Crystal & Space group & Case & Method & Remark & Result \\
\hline
FeOCl-type hafnium nitride chloride & - & neutral Cl_N defect, 24-atom simulation cell, with respect to the elemental phases & PBE+D3(BJ) & - & formation energy 1.9 eV \\
In4NP3 & #160 & - & SevenNet-l3i5 (machine-learned potential) & - & volume 23 Å³ per atom \\
WMo2C3 & Cm & (010) surface, 4.3 Å film & r²SCAN & - & mean distance to the nearest neighbour 2.073 Å; distance between the film's outermost nuclei 2.706 Å; shortest distance between two atoms 2.031 Å \\
calcium magnesium cadmium oxide CaMg3CdO5 & #44 & - & GGA-PBE & doubtful: it includes the strain energy of another functional's geometry & energy of mixing from Mg4CdO5 and Ca4CdO5 in the Immm structure 61.00 meV/atom \\
Fe-Co-Pd-Ni compound Fe3CoPdNi & #38 & - & LDA & - & lattice constant a 3.538 Å; lattice constant b 3.584 Å; lattice constant c 10.59 Å; density 9.687 g/cm³; mean distance to the nearest neighbour 2.450 Å; shortest distance between two atoms 2.409 Å \\
TaNbAsP(010) surface & #44 & 3.4 Å thick film & GGA-PBEsol & doubtful & density of states within about 0.2 eV of the Fermi level 0.650 states/eV per atom \\
tungsten molybdenum nitride WMo3N4 & #8 & - & r²SCAN & - & lattice constant a 10.03 Å; lattice constant b 5.715 Å; lattice constant c 5.636 Å \\
Si4GeC & #6 & Mg_Si defect (site 7 of 8), 1 out of 24 & GGA-PBEsol & doubtful & substitution energy -0.2 eV \\
chalcopyrite magnesium silicon arsenide(110) surface & - & 6.3 Å thick film & r²SCAN & - & ionization energy 5.3 eV \\
Co-Ag compound CoAg & #166 & (11-20)-oriented surface, 5.3 Å thick film & SevenNet-l3i5 (machine-learned potential) & - & surface energy 1.3 J/m² \\
KYS2 & R-3m & (11-20) surface, 4.1 Å film & GGA-PBE & - & surface energy 0.5 J/m² \\
AlBAs2 & R3m & (11-20) surface, 3.7 Å film & revPBE+D3(BJ) & - & ionization energy 5.4 eV \\
mercury zinc sulfide HgZnS2 & #156 & (11-20)-oriented surface, 3.9 Å thick film & PET-MAD-S 1.6 (machine-learned potential) & - & surface energy 0.3 J/m² \\
barium copper gallium phosphide BaCuGaP2 & #119 & Ge_Ga defect, 1 out of 5 & GGA-PBE & - & density of states within about 0.4 eV of the Fermi level 0.188 states/eV per atom \\
titanium tantalum niobium carbide Ti3Ta2NbC6 & #12 & (100)-oriented surface, 4.7 Å thick film & GGA-PBEsol & - & work function 4.1 eV \\
GaAlPSb(11-20) surface & #160 & 4.1 Å thick film & MACE-MPA-0 (machine-learned potential) & - & surface energy 0.4 J/m² \\
tungsten molybdenum oxide WMoO6 & #38 & neutral F_i defect, 32-atom supercell & rev-vdW-DF2 & - & largest shift of a host atom 0.285 Å \\
zirconium ruthenium silicide ZrRuSi2 & #26 & (010)-oriented surface, 7.1 Å thick film & r²SCAN & doubtful: it includes the strain energy of another functional's geometry & surface energy 2.6 J/m² \\
europium(II) oxide (EuO) & #225 & neutral v_Eu defect, oxygen-rich, 32 atoms/cell & r²SCAN & doubtful: it includes the strain energy of another functional's geometry & formation energy -4.3 eV \\
cesium hexachlorogermanate (Cs2GeCl6) & #225 & (111)-oriented surface, 17.7 Å thick film & GGA-PBEsol & - & surface energy 0.1 J/m² \\
Mn-Co compound Mn2Co & #69 & (001)-oriented surface, 18.0 Å thick film & GGA-PBEsol & - & work function 5.0 eV \\
ferroelectric LN(11-20) surface & #161 & 10.3 Å thick film & GGA-PBEsol & - & ionization energy 7.0 eV \\
beta-silicon carbide(110) surface & - & 9.2 Å thick hydrogen-passivated film & r²SCAN+D3(BJ) & - & ionization energy 5.3 eV \\
NbSSe & P63mc & sheet, 2 layers & PBE+D3(BJ) & - & cleavage energy 0.6 J/m² \\